Calculated properties

| Compound | Space group | Case | Method | Remark | Result | experiment |
|---|---|---|---|---|---|---|
| monoclinic VHfSe4 | C2/m, No. 12 | sheet, number of layers: 1 | PBE | doubtful: it includes the strain energy of another functional's geometry | formation energy -0.99 eV/atom | - |
| rhombohedral NiCo (11-20) surface | R-3m, No. 166 | 7.3 Å thick film | r2SCAN+rVV10 | - | magnetic moment 1.32 μB/atom | - |
| rhombohedral calcium sulfide | R-3m, No. 166 | with +1.2% equibiaxial strain applied parallel to (111) | PBE | - | lattice constant a 4.086 Å; lattice constant c 9.827 Å | - |
| c-sodium thioantimonate (001) surface | - | 7.1 Å thick film | HSE06@PBE | - | ionization potential 7.16 eV | - |
| cubic cadmium fluoride | - | - | PBEsol | doubtful: it includes the strain energy of another functional's geometry | formation energy -2.14 eV/atom | formation enthalpy -700.4 kJ/mol (298 K, fluorine bomb calorimetry) |
| hcp copper (0001) surface | - | 8.3 Å thick film | PBEsol | - | density of states within about 0.2 eV of the Fermi level 0.354 states/eV per atom | - |
| trigonal cesium hexafluorostannate | P-3m1, No. 164 | - | r2SCAN | - | mean electronic relative permittivity 2.124; long-wavelength refractive index (mean over directions) 1.458; birefringence (extraordinary less ordinary index) -0.017 | - |
| bronze-phase titanium dioxide | - | neutral Vac(Ti) (6-fold site), 36-atom supercell | r2SCAN | - | net spin moment of the cell 4 μB; largest spin moment on one atom 0.736 μB | - |
| PtSTe | - | sheet | optB88-vdW | doubtful | ionization potential 6.46 eV | - |
| TaNb2C3 | Immm | (001) surface, 14.3 Å film | PBEsol | - | density of states within about 0.2 eV of the Fermi level 0.401 states/eV per atom | - |
| monoclinic ordered W0.8Mo0.2 (100) surface | C2/m, No. 12 | 19.3 Å thick film | r2SCAN+rVV10 | - | work function 4.43 eV | - |
| zinc-blende boron phosphide (110) surface | - | 9.6 Å thick film | PBE | - | surface energy 1.95 J/m2 | - |